First-principles data

* Sn4AsTe2S (space group P2/m): r2SCAN+rVV10 interband ε2 (0.5 eV) 34, interband ε2 (0.75 eV) 11, interband ε2 (1 eV) 10, interband ε2 (1.25 eV) 29, interband ε2 (1.5 eV) 53, interband ε2 (2 eV) 47
* BaPd2Ge2 (space group P4/nmm): DFT (r2SCAN) unscreened plasma energy of free electrons 4.52 eV, least unscreened plasma energy over polarisations 2.60 eV, lowest plasmon 12.25 eV, plasmonic quality −ε1/ε2 at 633 nm 0.95, sunlight absorbed by an opaque piece 36 %, daylight through a 10 nm film 42 %
* La2Co2Zn2C (space group C2/m): DFT (r2SCAN) mean Bader charge (La) 1.50 e, mean Bader charge (Co) -0.31 e, mean Bader charge (Zn) -0.54 e, mean Bader charge (C) -1.31 e
* Mo5Cr (space group Cmmm): DFT (r2SCAN) field gradient Vzz (Cr) 1.29 ×10²¹ V/m², field gradient's asymmetry (Cr) 0.14, quadrupole coupling size (Cr) 4.66 MHz, highest NQR line (Cr) 2.34 MHz
* YRh3Ge2 (space group P6_3/mmc): DFT (r2SCAN) reflectance (450 nm) 43 %, reflectance (550 nm) 47 %, reflectance (633 nm) 49 %, reflectance (650 nm) 49 %
* ScNb2Co9 (space group R-3m): DFT (r2SCAN) net magnetic moment 1.19 μB/atom
* silver jarosite (AgFe3(SO4)2(OH)6): r2SCAN+U shifted to the HSE06 gap onset of direct absorption at 1 per μm 3.57 eV, calculated onset above band gap 0.06 eV, onset of direct absorption at 10 per μm 3.68 eV, direct absorption at 589 nm 0.00 per μm, efficiency of an ideal solar cell 0.5 μm thick by direct absorption 1.0 %
* La2Rh6P (space group Fm-3m): DFT (r2SCAN) volume 17.2 Å³/atom
* Cs6K3AlSb4 (space group P6_3/mmc): r2SCAN+rVV10 hole mass (in the ab plane) 1.8 m_e, hole mass (along c) 1.3 m_e
* ZrNbBi (space group I4/mmm): DFT (r2SCAN) elastic constant (C11) 120 GPa, elastic constant (C12) 110 GPa, elastic constant (C13) 82.3 GPa, elastic constant (C33) 229 GPa, elastic constant (C44) 23.1 GPa, elastic constant (C66) 105 GPa
* PtSnP (space group P2_1/c): DFT (r2SCAN) mean Bader basin volume (Pt) 20.6 Å³, mean Bader basin volume (Sn) 19.5 Å³, mean Bader basin volume (P) 17.9 Å³
* Sc6Ru5Sn (space group Immm): DFT (r2SCAN) reflectance (450 nm) 41 %, reflectance (550 nm) 45 %, reflectance (633 nm) 48 %, reflectance (650 nm) 50 %